elementary step CHNH* + * → CNH* + H* on C54-TiSi$_{2}$(111) with Si termination by optB88-vdW//rev-vdW-DF2 (remark: the same calculation in rev-vdW-DF2 missed its lab check) -> reaction barrier measured from the adsorbed reactant 1.46 eV
Sb substituting for Si at the coincidence interface of tetragonal WSi2(110) with Ta-terminated WC-type TaN(0001), one solute atom per 0.71 nm², matched at 4:9 surface cells, rotated by 0.2°, TaN strained by 3.1% and 2.3% by DFT (r2SCAN) (remark: not checked against measurements; an idealized interface, with no sites tried inside the TaN) -> segregation energy at the most stable site, relative to a substitutional site in bulk WSi$_{2}$ (negative = favorable segregation) -0.60 eV
gas-phase dissociative ionization e⁻ + BMe3(AsH3) → BMe2(AsH3) + CH3⁺ + 2 e⁻ by CCSD(T)//ωB97X-D3(BJ) (remark: not checked against measurements) -> thermodynamic threshold (T = 0 K) 13.79 eV
amorphous InGaZnO4 with 6.9 OH per nm², B atom (in B2H5; bonded to 4 H and B) of reacted B2H6 (split into B2H5 (on O) and H (on Ga)), coverage 0.86 per nm² by PBEsol ΔSCF on r²SCAN+rVV10 geometries (remark: not checked against measurements; one small patch, and a learned potential made the glass; the surface is metastable, as it has a lower form; other products may be lower) -> ΔBE(B 1s) vs. B bonded to 4 H and B in B$_{2}$H$_{6}$(g) -2.17 eV
Al(CH$_{3}$)$_{3}$Br/Mo(111) by RPBE//rev-vdW-DF2 (remark: the same calculation in rev-vdW-DF2 missed its lab check; some starts fell apart, so it may be short-lived) -> formation energy referenced to solid Al and gas-phase HBr, CH$_{4}$ and H$_{2}$ 0.01 eV
the (111) surface of polar orthorhombic (Pca21) HfO2, polar axis c, with water at a chemical potential of -1.0 eV from a free molecule's energy at 0 K, lowest termination found, mean of both sides, with H⁺ taken off on the polarization's positive face and H⁺ added on its negative one by r²SCAN+rVV10 (remark: this method missed its lab check) -> surface energy 1.13 J/m²
amorphous SiO$_{2}$ surface with an OH density of 4.1 nm⁻², reaction [C11H19O2]* + Hf(NMe2)4 → NMe2* + [C11H19O2]Hf(NMe2)3* (Hf(NMe2)4 = tetrakis(dimethylamido)hafnium) at a full inhibitor layer of 2,2,6,6-tetramethyl-3,5-heptanedione (enol) (bound by Hthd + OH* → C11H19O2* + H2O; 1.4 per nm²), less one molecule per cell,, cell footprint 1.45 nm², gas pressure set to 10 Pa by transition-state theory on HSE06-D3(BJ)//r²SCAN+rVV10 (remark: not checked against measurements; from a constrained structure, not a true saddle; one patch of a glass that a learned potential made; the slab has a lower form; with estimated vibrations) -> log10 of the surface reaction rate constant relative to the adsorbed state, k in s⁻¹, T = 250 °C -8.9
hydrogenated amorphous silicon nitride (SiN:H) with 20% H (modelled as Si44N62H26), one N2 molecule, at one cell's bottleneck, in a ring of 7 Si and 7 N atoms, centred 1.82 Å from the nearest atom of the undisturbed glass, closest contact N to H 2.21 Å by r²SCAN+rVV10 (remark: not checked against measurements; the glass is a bond-switching model; for the intact gas, which may also react with the glass) -> activation energy of permeability (peak of the lowest-barrier path across the glass, gas-phase reference) 2.88 eV, activation energy for diffusion, from the most stable site to the top of the easiest path through the glass 2.45 eV, permeation-barrier zero-point correction ΔE$_{ZPE}$ 0.07 eV
gaseous Ir(hfac), name: (hexafluoroacetylacetonato)iridium by r²SCAN-D4//ωB97X-D3(BJ) (remark: not checked against measurements) -> IE_v 8.00 eV, IE_ad 7.96 eV, adiabatic electron affinity 1.87 eV, VDE of the anion 2.11 eV
gaseous BeF2, name: beryllium difluoride by ωB97M-V without VV10//ωB97X-D3(BJ) -> dipole moment 0.00 D
monoclinic ZrO$_{2}$ of space group P21/c doped with Al (6.25% of cation sites) and Y (6.25% of cation sites), compensated by vacancies on 3.12% of O sites, cell and ions relaxed to zero stress, single Zr$_{28}$Al$_{2}$Y$_{2}$O$_{62}$ SQS cell by DFT (r2SCAN) (remark: not checked against measurements) -> shortest lattice parameter of the pseudocubic cell 5.181 angstrom, pseudocubic lattice parameter b$_{pc}$, with a$_{pc}$ ≤ b$_{pc}$ ≤ c$_{pc}$ 5.203 angstrom, longest edge of the pseudocubic cell 5.329 angstrom
amorphous TiO2 with 4.1 OH per nm², reaction C4H9S* → C4H8 + S* + H* at a full inhibitor layer of butanethiol (bound by BuSH + OH* → C4H9S* + H2O; 2.7 per nm²), 1.46 nm² cell by ωB97M-V//r²SCAN+rVV10 (remark: r2SCAN+rVV10 missed its lab check on layers' densities and losses; one patch of a glass that a learned potential made) -> barrier height 2.53 eV
gaseous NiBr2, name: nickel dibromide by ωB97M-V without VV10//ωB97X-D3(BJ) -> dipole moment 0.00 D
aluminum(III) oxide (R$\bar{3}$c), corundum-type, uniaxial strain ⊥ (10$\bar{1}$0), laterally clamped by DFT (r2SCAN) -> energy relative to the unstrained structure at 15% tensile strain 206.2 meV atom⁻¹, energy relative to the unstrained structure at 18% tensile strain 262.8 meV atom⁻¹
gaseous WOF4, 10 Pa diluted in 100 Pa N$_{2}$ by unimolecular rate theory on ωB97M-V//PBE0-D3(BJ) (remark: this method missed its lab check on main-group rates) -> log k upper limit (base 10, k in s⁻¹) for total one-step unimolecular decomposition at 100 °C -55.3, log k upper limit (base 10, k in s⁻¹) for total one-step unimolecular decomposition at 200 °C -39.7, log k upper limit (base 10, k in s⁻¹) for total one-step unimolecular decomposition at 300 °C -29.6, log k upper limit (base 10, k in s⁻¹) for total one-step unimolecular decomposition at 400 °C -22.5
a-In–Ga–Zn–O with cation ratio In:Ga:Zn = 5:1:3, O atom (bonded to 3 In and 1 Zn at 2.01 to 2.44 Å), defect-free quenched configuration #3 by LAK on r²SCAN geometries (remark: such values missed their lab check; a learned potential made the glass) -> ¹⁷O C_Q -2.48 MHz